DFT results

| Formula | Case | Method | Remark | Ionisation potential shift relative to the clean slab (measured from the bulk valence band maximum, averaged over the two faces) [eV] |
|---|---|---|---|---|
| freestanding (101)-oriented Hf₀.₅Zr₀.₅O₂ thin film 8 cation layers thick, cut from the ferroelectric orthorhombic Pca2_1 phase | polar axis c, Hf and Zr in alternate planes, at +3% biaxial strain, with 1 × (OH⁻ added on the positive face and H⁺ added on the negative face) per 39 Å² cell | one-shot HSE06 on r2SCAN+rVV10 orbitals and geometries | not checked against measurements; sensitive to the arrangement of H | 0.24 |
| substrate-free ZrO₂ film 8 cation layers thick, cut parallel to the (112) plane of the tetragonal P42/nmc crystal | orientation given for a 3.6 × 3.6 × 5.2 Å bulk cell, each surface with 1 NH in place of 1 O per 37 Å² | one-shot HSE06 on r2SCAN+rVV10 orbitals and geometries | not checked against measurements; it may have no barrier to the lower form; sensitive to the arrangement of H; only metastable | 0.88 |
| free-standing (111) slab of monoclinic (P21/c) HfO₂ with 5 cation layers | with 3 adsorbed H₂O per face in a 49 Å² surface unit cell | one-shot HSE06 on r2SCAN+rVV10 orbitals and geometries | not checked against measurements; sensitive to the arrangement of H | -0.69 |